Computed values

compound & space group & system & method & remark & cell spin magnetic moment [μB] & largest atomic spin magnetic moment [μB] \\
\hline
rock salt SnSe & - & neutral Sn$_\text{Se}$, 32-atom host supercell & GGA-PBEsol & doubtful: the moment doesn't fit the electron count, so bands are partly filled on this k-mesh & 0.653 & 0.074 \\
AlHfNbO$_{6}$ & P4$_{2}$nm, #102 & neutral Nb$_\text{Hf}$, 36-atom host supercell & BLYP & - & 1 & 0.229 \\
Hf2TiN2O3 & Amm2 & neutral Hf vacancy (site 1 of 3), 48-atom cell & r²SCAN & doubtful: two programs disagree under PBEsol & 4 & 1.450 \\
NbCo$_{4}$Ag & F$\bar{4}$3m, #216 & neutral H$_\text{i}$, 24-atom host supercell & HSE & - & 23.89 & 2.112 \\
Sc3Ga3Al2N8 & P-4 & neutral N vacancy (next to 1 Al, 2 Ga and 1 Sc), 32-atom cell & GGA-PBEsol & doubtful: the moment doesn't fit the electron count, so bands are partly filled on this k-mesh & 0.502 & 0.054 \\
Ca3SnF2 & Cmcm & neutral F vacancy, 24-atom cell & r2SCAN+D3(BJ) & - & 1 & 0.042 \\
Hf$_{2}$ZrS$_{3}$Se$_{3}$ & R3, #146 & vanadium at the Zr position, substitution level 1/4 & rVV10 & - & 1 & 1.072 \\
ZnCo2O4 & Fd-3m & neutral Zn-on-Co antisite, 28-atom cell & GGA-PBEsol & - & 1 & 0.225 \\